| Compound | Space group | Case | Method | Remark | Result |
|---|---|---|---|---|---|
| 3C-carborundum | F4̄3m | manganese substituting for silicon (MnSi), total magnetic moment 2 μB for q = +1 and 3 μB for q = 0 | hybrid DFT (HSE06) | - | configuration-coordinate difference ΔQ between the q = +1 and q = 0 equilibrium geometries 0.84 amu^½ Å; ΔR_max between charge states +1 and 0 0.07 angstrom |
| antiferrodistortive strontium titanium oxide | - | cadmium substituting for titanium (CdTi), μ_tot(q = +1) = 1 μB, μ_tot(q = 0) = 0 μB, q = 0 in a metastable atomic configuration | HISS | depends on the cell's size; may include a distortion of the host itself | configuration-coordinate difference ΔQ between the q = +1 and q = 0 equilibrium geometries 3.55 amu^½ Å; ΔR_max between charge states +1 and 0 0.41 angstrom |
| hafnium dioxide | Pca2₁ | aluminum substituting for hafnium (AlHf), total magnetic moment 1 μB for q = 0 and 0 μB for q = -1 | hybrid DFT (HSE06) | the same atoms are lower as another defect | configuration-coordinate difference ΔQ between the q = 0 and q = -1 equilibrium geometries 3.43 amu^½ Å; ΔR_max between charge states 0 and -1 0.20 angstrom |